Computed values

Formula & Space group & System & Functional & Remark & Result \\
\hline
TaNbGe & Fmmm & uniaxial strain ε = -1% along [001] & GGA-PBEsol & - & electronic DOS in a window of about ±0.2 eV centered on the Fermi energy 0.610 states/eV per atom; elastic strain energy 1.337 meV atom⁻¹; σ (uniaxial, tension positive) -2.757 GPa \\
Li₂RbOCl & No. 123 & - & r²SCAN & - & CBM effective mass 0.50 m0 \\
ScZrIr2 & P4/mmm & - & MACE-MPA-0 (machine-learned potential) & doubtful: it relaxed to a cell whose proportions differ from the given one's by over 8%; without LO-TO splitting & highest optical phonon frequency at Γ 265 cm⁻¹ \\
Cs$_3$Li$_2$Cl$_5$ & Imm2 & - & r²SCANh+SOC & - & calculated band gap 6.62 eV \\
In$_3$Al$_2$Sb$_2$As$_3$ & R3m & uniaxial strain ε = +2% along [1$\bar{1}$00] & r²SCAN & - & lowest Γ-point phonon frequency excluding acoustic modes (imaginary reported as negative) 30.38 cm⁻¹ \\
Mg3HgS3Se & Cm & - & r²SCAN & - & directional harmonic mean hole mass ⟨1/m$_h$*⟩⁻¹ 0.727 m0 \\
SiSn & Imm2 & at 2 GPa & HSE & - & calculated E$_g$^dir 0.631 eV \\
GaAlAs2 & P3m1 & +1.5% biaxial strain in the (0001) plane & DD-RSH-CAM & - & calculated E$_g$^dir 1.367 eV \\